Computed values

Compound  Space group  Functional  Average volume per atom [Å³/atom]
HgTlCl3  #62  r²SCAN  29